{"formula": "pristine TiN(100)", "case": "reaction [C4H9S]* + CCTBA → [C4H9S]Co2(CO)5(C6H10)* + CO (CCTBA = dicobalt hexacarbonyl tert-butylacetylene) at a full inhibitor layer of butanethiol (bound by BuSH → C4H9S* + ½ H2; 5.6 per nm²), less one molecule per cell,, slab cell with a surface area of 1.78 nm²", "xc": "optB88-vdW//r2SCAN+rVV10", "remark": "not checked against measurements; a structure isn't fully relaxed; from a constrained structure, not a true saddle; the reference layer relaxed to a lower form", "apparent barrier (transition state vs. separated reactants) [eV]": 3.71}
{"formula": "bare W(110) surface", "case": "reaction Mo(NtBu)2(NMe2)2 → Mo(NtBu)(NMe2)2* + NtBu* (Mo(NtBu)2(NMe2)2 = bis(tert-butylimido)bis(dimethylamido)molybdenum) at a full inhibitor layer of butanethiol (bound by BuSH → C4H9S* + ½ H2; 6.1 per nm²), less one molecule per cell,, slab cell with a surface area of 1.48 nm²", "xc": "optB88-vdW//r2SCAN+rVV10", "remark": "not checked against measurements; a surface atom is drawn up, over an unknown barrier; from a constrained structure, not a true saddle; its electronic state is in doubt; the reference layer relaxed to a lower form", "apparent barrier (transition state vs. separated reactants) [eV]": 6.59, "ΔE‡ (from the adsorbed state) [eV]": 7.64, "ΔE‡ shift of the TS level by the inhibitor (inhibited − uninhibited, best site on each) [eV]": 11.09}
{"formula": "bare Cu(111)", "case": "reaction HfCp2Me2 → HfC11H13* + CH3* (HfCp2Me2 = bis(cyclopentadienyl)dimethylhafnium) at a full inhibitor layer of acetic acid (bound by AcOH → C2H3O2* + ½ H2; 6.7 per nm²), less one molecule per cell,, 1.48 nm² cell", "xc": "r2SCAN+rVV10", "remark": "not checked against measurements; an unconfirmed saddle; the inhibitors move aside, over an unknown barrier", "apparent barrier (transition state vs. separated reactants) [eV]": 1.30, "ΔE‡ (from the adsorbed state) [eV]": 1.89, "ΔE‡ shift of the TS level by the inhibitor (inhibited − uninhibited, best site on each) [eV]": 1.63}
{"formula": "bare Ru(0001) surface", "case": "reaction Si(OH)(OtBu)3 → C12H27O4Si* + H* (by O-H scission; Si(OH)(OtBu)3 = tris(tert-butoxy)(hydroxy)silane) at a full inhibitor layer of (dimethylamino)trimethylsilane (bound by SiMe3(NMe2) → SiC5H14N* + ½ H2; 1.9 per nm²), less one molecule per cell,, slab cell with a surface area of 1.57 nm²", "xc": "optB88-vdW//r2SCAN+rVV10", "remark": "not checked against measurements; an unconfirmed saddle", "apparent barrier (transition state vs. separated reactants) [eV]": -0.91, "ΔE‡ (from the adsorbed state) [eV]": 0.52, "ΔE‡ shift of the TS level by the inhibitor (inhibited − uninhibited, best site on each) [eV]": 0.18}